| Crystal | Case | Method | Remark | Areal density of N-N bonds [per nm²] | Shortest length of N-N bonds [Å] | Mean length of N-N bonds [Å] |
|---|---|---|---|---|---|---|
| Pt(111)/w-Al$_{0.67}$Sc$_{0.33}$N(0001)/Pt(111) capacitor in short circuit | 8 cation planes thick, ordered alloy with zigzag chains of the rarer cation, fcc Pt strained to fit the film, single domain, with 1/3 O added for each outermost cation at its top interface, polarized away from the top interface, at the interface that the polarization points away from | r²SCAN+rVV10 | not checked against measurements; an interface reacted | 3.6 | 1.40 | 1.40 |